DFT results

TaNb<sub>2</sub>Ru (F-43m, no. 216) by r²SCAN => ⟨q<sub>Bader</sub>⟩(Ta) 0.60 e, ⟨q<sub>Bader</sub>⟩(Nb) 0.43 e, ⟨q<sub>Bader</sub>⟩(Ru) -1.46 e
δ-Cu<sub>7</sub>In<sub>3</sub> by r²SCAN => stiffness matrix element C<sub>24</sub> -2.4 GPa, stiffness matrix element C<sub>25</sub> 1.0 GPa, stiffness matrix element C<sub>26</sub> -4.3 GPa, stiffness matrix element C<sub>34</sub> 4.9 GPa, stiffness matrix element C<sub>35</sub> -3.5 GPa, stiffness matrix element C<sub>36</sub> -7.9 GPa